Simulation summary

Experiment gives Na2S (Fm-3m) a formation enthalpy of -389.1 kJ/mol (298 K). We ran revPBE on cubic sodium sulfide and found that its formation energy is -1.05 eV/atom.
In experiments on KBr (Fm-3m), the C44 is 5.08 GPa (rock salt, single crystal). When rock-salt KBr in Fm-3m is calculated with DFT (PBEsol), the elastic constant C33 is 36.7 GPa, the elastic constant C44 is 5.0 GPa and the elastic constant C66 is 5.0 GPa.